First-principles data

With r2SCAN with the gap of HSE06, with independent particles, we obtain for indium titanate (In2TiO5) [No. 62] a maximum principal index of refraction at λ = 633 nm of 2.25.